Simulation summary

* Si3CGe2 [I-4m2]: DFT (PBE) (remark: doubtful: it includes the strain energy of another functional's geometry) formation energy 0.39 eV/atom
* CoPtNi [P3m1]: AM05 (remark: doubtful: it includes the strain energy of another functional's geometry) formation energy 0.02 eV/atom